Computed values

Cs2Bi2SnS6 (C2/m, monoclinic), Mössbauer signal from 119Sn nuclei by r2SCAN+rVV10 => Sn isomer shift relative to CaSnO3 or SnO2 1.06 mm/s, quadrupolar splitting for Sn 0.18 mm/s, V_zz at the Sn nucleus -2.15 ×10²¹ V/m², asymmetry parameter of the electric field gradient at Sn 0.28
AgSnAsS4 (Imma, orthorhombic), Mössbauer signal from 119Sn nuclei by r2SCAN meta-GGA => Sn isomer shift relative to CaSnO3 or SnO2 1.18 mm/s, quadrupolar splitting for Sn 0.41 mm/s, V_zz at the Sn nucleus -4.83 ×10²¹ V/m², asymmetry parameter of the electric field gradient at Sn 0.42
Ba4LaSn3O12 (Im-3m, cubic), Mössbauer signal from 119Sn nuclei by r2SCAN meta-GGA => Sn isomer shift relative to CaSnO3 or SnO2 0.21 mm/s, quadrupolar splitting for Sn 1.62 mm/s, V_zz at the Sn nucleus -19.5 ×10²¹ V/m², asymmetry parameter of the electric field gradient at Sn 0.00
Hf4SnAsN2 (P-6m2, hexagonal), Mössbauer signal from 119Sn nuclei by r2SCAN meta-GGA => Sn isomer shift relative to CaSnO3 or SnO2 1.95 mm/s, quadrupolar splitting for Sn 1.88 mm/s, V_zz at the Sn nucleus -22.7 ×10²¹ V/m², asymmetry parameter of the electric field gradient at Sn 0.00
In2SnTe4 (I-4, tetragonal), Mössbauer signal from 119Sn nuclei by r2SCAN+rVV10 => Sn isomer shift relative to CaSnO3 or SnO2 3.66 mm/s, quadrupolar splitting for Sn -0.59 mm/s, V_zz at the Sn nucleus 7.09 ×10²¹ V/m², asymmetry parameter of the electric field gradient at Sn 0.00
Pd3SnTe (Pmmn, orthorhombic), Mössbauer signal from 119Sn nuclei by r2SCAN+rVV10 => Sn isomer shift relative to CaSnO3 or SnO2 1.70 mm/s, quadrupolar splitting for Sn 0.59 mm/s, V_zz at the Sn nucleus -6.96 ×10²¹ V/m², asymmetry parameter of the electric field gradient at Sn 0.32
NaTlSnBr6 (P-31c), 119Sn Mössbauer spectrum by r2SCAN+rVV10 => Sn isomer shift relative to CaSnO3 or SnO2 1.08 mm/s, quadrupolar splitting for Sn 0.02 mm/s, V_zz at the Sn nucleus -0.20 ×10²¹ V/m², asymmetry parameter of the electric field gradient at Sn 0.00
Pd5SnSb (P4/mmm, tetragonal), Mössbauer signal from 119Sn nuclei by r2SCAN meta-GGA => Sn isomer shift relative to CaSnO3 or SnO2 1.57 mm/s, quadrupolar splitting for Sn 0.17 mm/s, V_zz at the Sn nucleus -2.08 ×10²¹ V/m², asymmetry parameter of the electric field gradient at Sn 0.00
La3SnSb2 (Immm, orthorhombic), Mössbauer signal from 119Sn nuclei by r2SCAN+rVV10 => Sn isomer shift relative to CaSnO3 or SnO2 2.15 mm/s, quadrupolar splitting for Sn -0.89 mm/s, V_zz at the Sn nucleus 9.78 ×10²¹ V/m², asymmetry parameter of the electric field gradient at Sn 0.81
Heusler Li2CaSn, Mössbauer signal from 119Sn nuclei by r2SCAN meta-GGA => Sn isomer shift relative to CaSnO3 or SnO2 1.63 mm/s, quadrupolar splitting for Sn 0.00 mm/s
SnNbSe2 (P63/mmc, hexagonal), Mössbauer signal from 119Sn nuclei by r2SCAN meta-GGA => Sn isomer shift relative to CaSnO3 or SnO2 3.12 mm/s, quadrupolar splitting for Sn -1.07 mm/s, V_zz at the Sn nucleus 12.9 ×10²¹ V/m², asymmetry parameter of the electric field gradient at Sn 0.00
VPd9Sn2 (P4/mmm), 119Sn Mössbauer spectrum by r2SCAN meta-GGA => Sn isomer shift relative to CaSnO3 or SnO2 1.70 mm/s, quadrupolar splitting for Sn -0.05 mm/s, V_zz at the Sn nucleus 0.60 ×10²¹ V/m², asymmetry parameter of the electric field gradient at Sn 0.00
Ca2Sn3Bi3 (P-62m, hexagonal), Mössbauer signal from 119Sn nuclei by r2SCAN+rVV10 => Sn isomer shift relative to CaSnO3 or SnO2 2.72 mm/s, quadrupolar splitting for Sn 0.75 mm/s, V_zz at the Sn nucleus -8.79 ×10²¹ V/m², asymmetry parameter of the electric field gradient at Sn 0.44
Cs2Li2SnBr6 (C2/m, monoclinic), Mössbauer signal from 119Sn nuclei by r2SCAN+rVV10 => Sn isomer shift relative to CaSnO3 or SnO2 4.26 mm/s, quadrupolar splitting for Sn -0.27 mm/s, V_zz at the Sn nucleus 3.09 ×10²¹ V/m², asymmetry parameter of the electric field gradient at Sn 0.60
Y3RuPt2InSn2 (Amm2, orthorhombic), Mössbauer signal from 119Sn nuclei by r2SCAN meta-GGA => Sn isomer shift relative to CaSnO3 or SnO2 1.69 mm/s, quadrupolar splitting for Sn -0.08 mm/s, V_zz at the Sn nucleus 1.02 ×10²¹ V/m², asymmetry parameter of the electric field gradient at Sn 0.08
Y2Ru2Sn2C (C2/m, monoclinic), Mössbauer signal from 119Sn nuclei by r2SCAN meta-GGA => Sn isomer shift relative to CaSnO3 or SnO2 1.72 mm/s, quadrupolar splitting for Sn -1.18 mm/s, V_zz at the Sn nucleus 14.1 ×10²¹ V/m², asymmetry parameter of the electric field gradient at Sn 0.22
SrInSnBi (Pmmm, orthorhombic), Mössbauer signal from 119Sn nuclei by r2SCAN+rVV10 => Sn isomer shift relative to CaSnO3 or SnO2 2.65 mm/s, quadrupolar splitting for Sn 1.51 mm/s, V_zz at the Sn nucleus -16.5 ×10²¹ V/m², asymmetry parameter of the electric field gradient at Sn 0.82
Rb3Mg2SnCl9 (P-3m1), 119Sn Mössbauer spectrum by r2SCAN+rVV10 => Sn isomer shift relative to CaSnO3 or SnO2 4.41 mm/s, quadrupolar splitting for Sn 0.07 mm/s, V_zz at the Sn nucleus -0.90 ×10²¹ V/m², asymmetry parameter of the electric field gradient at Sn 0.00
Zr2Ni2Sn (P42/mnm, tetragonal), Mössbauer signal from 119Sn nuclei by r2SCAN meta-GGA => Sn isomer shift relative to CaSnO3 or SnO2 1.53 mm/s, quadrupolar splitting for Sn -0.98 mm/s, V_zz at the Sn nucleus 11.8 ×10²¹ V/m², asymmetry parameter of the electric field gradient at Sn 0.00
ThZr2Sn (Cmcm, orthorhombic), Mössbauer signal from 119Sn nuclei by r2SCAN meta-GGA => Sn isomer shift relative to CaSnO3 or SnO2 1.74 mm/s, quadrupolar splitting for Sn 0.01 mm/s, V_zz at the Sn nucleus -0.145 ×10²¹ V/m², asymmetry parameter of the electric field gradient at Sn 0.75
NaCeSn (P63/mmc), 119Sn Mössbauer spectrum by r2SCAN meta-GGA => Sn isomer shift relative to CaSnO3 or SnO2 1.93 mm/s, quadrupolar splitting for Sn 0.30 mm/s, V_zz at the Sn nucleus -3.65 ×10²¹ V/m², asymmetry parameter of the electric field gradient at Sn 0.03
Cs2AgSnCl6 (I4/mmm, tetragonal), Mössbauer signal from 119Sn nuclei by r2SCAN+rVV10 => Sn isomer shift relative to CaSnO3 or SnO2 2.89 mm/s, quadrupolar splitting for Sn -0.01 mm/s, V_zz at the Sn nucleus 0.09 ×10²¹ V/m², asymmetry parameter of the electric field gradient at Sn 0.00
BaSr2SnO5 (Immm), 119Sn Mössbauer spectrum by r2SCAN meta-GGA => Sn isomer shift relative to CaSnO3 or SnO2 0.17 mm/s, quadrupolar splitting for Sn 0.25 mm/s, V_zz at the Sn nucleus -2.99 ×10²¹ V/m², asymmetry parameter of the electric field gradient at Sn 0.26
CuIn3Sn (C2/m, monoclinic), Mössbauer signal from 119Sn nuclei by r2SCAN meta-GGA => Sn isomer shift relative to CaSnO3 or SnO2 2.51 mm/s, quadrupolar splitting for Sn 0.44 mm/s, V_zz at the Sn nucleus -5.25 ×10²¹ V/m², asymmetry parameter of the electric field gradient at Sn 0.04
Cs4SnGeS6 (Cm, monoclinic), Mössbauer signal from 119Sn nuclei by r2SCAN+rVV10 => Sn isomer shift relative to CaSnO3 or SnO2 1.29 mm/s, quadrupolar splitting for Sn 1.32 mm/s, V_zz at the Sn nucleus 13.8 ×10²¹ V/m², asymmetry parameter of the electric field gradient at Sn 0.98
BaRhSn (C2/m, monoclinic), Mössbauer signal from 119Sn nuclei by r2SCAN meta-GGA => Sn isomer shift relative to CaSnO3 or SnO2 1.92 mm/s, quadrupolar splitting for Sn -1.78 mm/s, V_zz at the Sn nucleus 19.0 ×10²¹ V/m², asymmetry parameter of the electric field gradient at Sn 0.91
Rb2SnAs2S6 (P-3), 119Sn Mössbauer spectrum by r2SCAN+rVV10 => Sn isomer shift relative to CaSnO3 or SnO2 1.23 mm/s, quadrupolar splitting for Sn 0.12 mm/s, V_zz at the Sn nucleus -1.46 ×10²¹ V/m², asymmetry parameter of the electric field gradient at Sn 0.00
Ti2Zn2Sn (Cmmm, orthorhombic), Mössbauer signal from 119Sn nuclei by r2SCAN meta-GGA => Sn isomer shift relative to CaSnO3 or SnO2 1.59 mm/s, quadrupolar splitting for Sn -1.20 mm/s, V_zz at the Sn nucleus 12.8 ×10²¹ V/m², asymmetry parameter of the electric field gradient at Sn 0.91
La4FeSn (P-1, triclinic), Mössbauer signal from 119Sn nuclei by r2SCAN meta-GGA => Sn isomer shift relative to CaSnO3 or SnO2 1.87 mm/s, quadrupolar splitting for Sn -0.67 mm/s, V_zz at the Sn nucleus 7.22 ×10²¹ V/m², asymmetry parameter of the electric field gradient at Sn 0.87
MgTi4SnC2 (P-6m2), 119Sn Mössbauer spectrum by r2SCAN meta-GGA => Sn isomer shift relative to CaSnO3 or SnO2 2.05 mm/s, quadrupolar splitting for Sn 2.51 mm/s, V_zz at the Sn nucleus -30.3 ×10²¹ V/m², asymmetry parameter of the electric field gradient at Sn 0.00
LaVSn3 (P63/mmc), 119Sn Mössbauer spectrum by r2SCAN meta-GGA => Sn isomer shift relative to CaSnO3 or SnO2 1.98 mm/s, quadrupolar splitting for Sn -0.52 mm/s, V_zz at the Sn nucleus 6.09 ×10²¹ V/m², asymmetry parameter of the electric field gradient at Sn 0.47
K2RaSnPo4 (I-42m), 119Sn Mössbauer spectrum by r2SCAN+rVV10 => Sn isomer shift relative to CaSnO3 or SnO2 1.95 mm/s, quadrupolar splitting for Sn -0.04 mm/s, V_zz at the Sn nucleus 0.47 ×10²¹ V/m², asymmetry parameter of the electric field gradient at Sn 0.00